optB86b-vdW on r2SCAN geometries predicts that Cd impurity in palladium silicide in P-62m, No. 189 (rich limits from the elemental reference phases or the onset of spontaneous vacancy formation, neglecting secondary compound phases) (remark: not checked against measurements; this route is in doubt) has an equilibrium activation energy for diffusion by the interstitial mechanism, relative to its most stable site (Pd-rich limit) of 5.49 eV and an equilibrium activation energy for diffusion by the interstitial mechanism, relative to its most stable site (Si-rich limit) of 4.55 eV. optB86b-vdW on r2SCAN geometries gives Rh impurity in iridium oxide in P4_2/mnm, No. 136 (rich limits from the elemental reference phases or the onset of spontaneous vacancy formation, neglecting secondary compound phases) (remark: not checked against measurements) an equilibrium activation energy for diffusion by the interstitial mechanism, relative to its most stable site (Ir-rich limit) of 5.37 eV and an equilibrium activation energy for diffusion by the interstitial mechanism, relative to its most stable site (O-rich limit) of 8.21 eV. RPBE on r2SCAN geometries gives Fe impurity in hafnium diboride in P6/mmm, No. 191 (rich limits from the elemental reference phases or the onset of spontaneous vacancy formation, neglecting secondary compound phases) (remark: not checked against measurements; may not be converged with the cell's size; a moment differs between the k-meshes; this route is in doubt) an equilibrium activation energy for diffusion by the interstitial mechanism, relative to its most stable site (Hf-rich limit) of 6.57 eV and an equilibrium activation energy for diffusion by the interstitial mechanism, relative to its most stable site (B-rich limit) of 8.31 eV. DFT-r2SCAN gives Mn impurity in hafnium carbide in Fm-3m, No. 225 (rich limits from the elemental reference phases or the onset of spontaneous vacancy formation, neglecting secondary compound phases) (remark: not checked against measurements) an equilibrium activation energy for diffusion by the interstitial mechanism, relative to its most stable site (Hf-rich limit) of 5.11 eV and an equilibrium activation energy for diffusion by the interstitial mechanism, relative to its most stable site (C-rich limit) of 6.55 eV.